ωB97M-V//ωB97X-D3(BJ) gives the gas-phase ion-pair formation e⁻ + SiMe3(acac) → SiMe3⁺ + acac⁻ + e⁻ (acac: acetylacetonato) (remark: not checked against measurements) a 0 K thermochemical threshold energy of 7.62 eV.
BEEF-vdW on rescaled rev-vdW-DF2 geometries gives As in place of one N atom 2.4 Å below the N-terminated ε-TaN(10-11) surface (remark: the same calculation in rev-vdW-DF2 missed its lab check on pure metals) a substitution energy (As taken from gaseous AsH3 minus 3/2 H2, N returned to gaseous NH3 minus 3/2 H2) of 4.27 eV and a segregation energy relative to the equivalent site 4.8 Å below the surface (negative if this site is favored) of -0.19 eV.
r2SCAN gives a-InGaZnO4 with interstitial H (OH species in charge state -1, O–Zn bond length 1.97 Å, O–Ga bond length 2.01 Å, nonbonded H···O 1.87 Å to the next O) (remark: a learned potential made the glass; this method's wavenumbers just missed their lab check) a harmonic O–H bond-stretching wavenumber of 3456 cm-1, a r(O–H) of 0.980 Å and a q_Bader(H) of 0.61 e.
r2SCAN+rVV10 gives the band of the O-H stretch of hydrogen-bonded OH bonded to two Hf (the lower in wavenumber of 2 such; one mode per cell) at the reacting site after the step O-H* + HfI4 → O-HfI3* + HI on HfO2(-111) (monoclinic, hydroxylated, terminal OH 2.3/nm², bridging OH 2.3/nm²) (1.3 nm² supercell) (remark: the product may have lower forms) a ⟨d⟩ of the stretching bonds of 1.005 Å, a Cartesian interatomic force constant along the bond of 31.1 eV/Å² and a H-bond length d(H···O) of 1.65 Å.
PBEsol on rescaled r2SCAN geometries gives the Ti-Ti pair (Ti on Al's site) in Al (Fm-3m) (108-site supercell, 2.86 Å apart, on lattice sites 2.82 Å apart, sharing 4 host neighbours) (remark: the same calculation in r2SCAN missed its lab check on indium's pairs in Cu and Ag; takes r2SCAN's k-mesh correction, which is too large for this functional) a binding energy (positive for attraction) of -0.173 eV.
PBEsol on r2SCAN geometries gives Mn diffusing by the vacancy mechanism in Ti2N (P42/mnm, tetragonal) (Ti-site substitutional–vacancy pair, vacancy also on the Ti site) (remark: not checked against measurements) a solute–vacancy binding energy (positive = attractive) of 0.30 eV.
r2SCAN+rVV10 predicts that a Ru atom (in C9H10O2Ru; bonded to 8 C) of reacted RuCpEt(CO)2 (inserted into a surface Si-N bond) on non-crystalline Si3N4 functionalized with NH2 at 4.3 groups/nm² and NH at 4.3 groups/nm² (surface coverage 0.86 nm⁻²) (remark: one small patch, and a learned potential made the glass; the surface is metastable, as it has a lower form; other products may be lower) has a shortest Ru–C bond length of 1.81 Å, a max. Ru-C bond distance of 2.33 Å and a height along the surface normal, measured from the adsorbate-free slab's topmost heavy atom of 1.9 Å.
LAK on r2SCAN geometries predicts that an O atom (bonded to 1 Ga and 3 Zn; to 2 Ga and 1 Zn without the defect; 2.66 Å from the defect) at an O vacancy (charge +2; the missing O was bonded to 2 Ga and 2 Zn; nearest metals Zn at 1.6 Å, Zn at 2.1 Å, Ga at 2.4 Å, Ga at 2.9 Å and Zn at 3.1 Å) in amorphous Ga-Zn oxide (Ga:Zn = 1:2) (remark: such values missed their lab check; a learned potential made the glass; includes a lasting rearrangement of the glass) has a ¹⁷O quadrupolar coupling constant C_Q of 2.32 MHz.
CCSD(T)//ωB97X-D3(BJ) gives the gas-phase dissociative ionization e⁻ + RuO(OH)2 → Ru(OH)2 + O⁺ + 2 e⁻ (remark: not checked against measurements; a large triples correction; a ground state's spin is unsure) a 0 K thermochemical threshold energy of 18.21 eV.
RPBE//rev-vdW-DF2 predicts that the CCHCHCHCH ring adsorbed on Ni/Si-terminated NiSi(111) (remark: the same calculation in rev-vdW-DF2 missed its lab check) has a formation energy with CH4(g) and H2(g) as reference states of 6.60 eV.
HSE06-D3(BJ) on r2SCAN+rVV10 geometries predicts that a 4-layer stack of BN in Ab Ba Ac Ca stacking (stacking listed bottom to top, anions in uppercase) (remark: not checked against measurements) has a change in electrostatic potential from the bottom vacuum to the top vacuum of 117.9 mV and a P_2D (out of plane, positive upward) of 1.044 pC/m.
PBEsol predicts that the band of the Si-H stretch of SiH bonded to three Si (2 modes per cell) at the reacting site after the step Cl* + H* → HCl(g) (at two bonded surface atoms (Si-Cl and Ge-H)) on (110)-oriented silicon with hydrogen surface termination outside the reaction site (1.3 nm² supercell) (remark: not checked against measurements; the product may have lower forms) has a per-cell infrared absorption intensity for light polarized normal to the surface of 18 km/mol.